First-principles data

triclinic C10H17AuCuN6O (P-1, no. 2) by r²SCAN+rVV10 → gold electric field gradient (V_zz) 65.3 ×10²¹ V/m², Au-site field-gradient asymmetry parameter 0.02
tetragonal NbP(001) grown on cubic Pd3Sn(110) by r²SCAN+rVV10 (remark: the work of separation and contact potential missed their lab checks) → work of separation 2.64 J/m^2, junction contact potential 0.24 eV
tetragonal MgHgTe2 (P-4m2, no. 115) by r²SCAN+rVV10 → absolute value of the nuclear quadrupole coupling constant of mercury 6.81 MHz, highest Hg NQR frequency 3.40 MHz
BaGe3 (P63/mmc) by r2SCAN → luminous transmittance of a 10 nm thick film 26 %
Sr(111)/La2O3(0001) interface by r²SCAN+rVV10 (remark: this method failed a lab check: a work of adhesion's change between two substrates) → contact angle θ 53 °
trigonal SiO2(01-11) grown on rhombohedral AlF3(10-14) by r²SCAN+rVV10 → work of separation 1.16 J/m^2, interface dipole Δ -1.75 eV
Cr2MnRuN (Amm2) by r²SCAN with spin–orbit coupling → orbital magnetic moment of chromium with spins along the b axis -0.001 Bohr magnetons, orbital magnetic moment of manganese with spins along the b axis 0.009 Bohr magnetons, orbital magnetic moment of ruthenium with spins along the b axis 0.055 Bohr magnetons, m_orb(Cr) for M ∥ a -0.005 Bohr magnetons, m_orb(Mn) for M ∥ a 0.028 Bohr magnetons, m_orb(Ru) for M ∥ a 0.029 Bohr magnetons
tetragonal Cu2MgGeTe4 (I-42m, no. 121), Cr_Mg defect by DD-RSH-CAM → E(0/−) - E_VBM 1.00 eV, E_CBM - E(0/−) 0.10 eV
AuSn on AlGaSb2(001) by r2SCAN → areal energy density of the interface 0.46 J/m^2
tetragonal Ba2OTe (P4/nmm, no. 129) by r²SCAN with spin–orbit coupling → S (undoped, 900 K) -525 μV/K
hexagonal W3MoS8 (P-6m2, no. 187) by r²SCAN with spin–orbit coupling (remark: The undoped crystal's own electrons and holes change the coefficient by 10 μV/K or more up to 10¹⁸ per cm³ at 900 K, and the second set's often at heavier doping and lower temperature too. Those values hang on the gap, and on giving electrons and holes the same relaxation time. r2SCAN usually makes a gap too narrow) → S (undoped, 600 K) -67 μV/K, S (undoped, 900 K) -17 μV/K
rhombohedral As2Te2S (R-3m, no. 166), electrons in the conduction band by HSE06 with spin–orbit coupling → peak thermoelectric power factor per relaxation time at 600 K 64 ×10¹⁰ W/(m K² s), peak thermoelectric power factor per relaxation time at 900 K 120 ×10¹⁰ W/(m K² s)